First-principles data

Calculations on H2S(ads) on surface-fluorinated wurtzite-structure ZnO(10-10) with 11.9 F per 100 Å² (coverage 0.75 per nm², intact) with r2SCAN+rVV10 (remark: the surface is metastable, as it has a lower form; a bond of the surface opens) yield a min. d(S–Zn), adsorbate S to surface Zn of 2.36 Å, a d_min(H···F) for S-H···F hydrogen bonds donated by the adsorbate of 1.95 Å and a largest change in S-H bond length on adsorption of 0.023 Å.